Computed values

Crystal; Symmetry; System; Method; Remark; Result
wurtzite AlN; P63mc; Sc on Al's site next to interstitial N, charge -1, atom: Sc with 5 N at 2.05 to 2.11 Å, part of the defect; r2SCAN ΔSCF; such values missed their lab check, which had only other elements; "Sc 2p BE shift referenced to the scandium-on-aluminum defect with charge 0 -1.30 eV; initial-state Sc 2p binding-energy shift with respect to the Sc_Al defect with charge 0 -1.23 eV; core-hole screening contribution to the Sc 2p binding-energy shift with respect to substitutional Sc_Al with charge 0 -0.07 eV"
cubic scandium sesquioxide; -; zirconium incorporated on the scandium sublattice, charge +1, on the Sc site with 6 O at 2.08 to 2.16 Å, atom: Sc with 6 O at 2.08 to 2.16 Å, 3.3 Å from the defect; PBEsol ΔSCF on r2SCAN geometries; such values missed their lab check, which had only other elements; "Sc 2p core-level shift relative to the same site in the perfect crystal 0.29 eV; Sc 2p XPS chemical shift vs. the mean of all scandium sites in the defect-free crystal 0.36 eV"